LAK gives F on O's site in a stack of monoclinic HfO2(010) between TiN(001) electrodes with 7.5 more O per nm² (distance to the outermost electrode plane 4.5 Å, interface 1, in HfO2 (monoclinic), coordination 3 Hf, sheet density 9.4×10¹³ cm⁻²) (remark: one site in one model; includes a wider rearrangement of the stack; only its sign was checked against measurements) a shift in electron barrier height (positive if the EWF increases) of -0.31 eV.